DFT (PBE) gives rhombohedral RbTmS2 (R-3m, no. 166) a ΔE_f of -1.86 eV atom⁻¹.